Simulation summary

At the LDA level, BaBi2S6 (space group P-31m, #162) (remark: doubtful: it includes the strain energy of another functional's geometry) shows an energy of formation of -0.39 eV/atom.
At the PBEsol level, ordered LaGe0.25Si0.75 (space group Pmm2, #25) ((001) in-plane biaxial strain of -0.75%) shows a volume of 24.8 Å³/atom.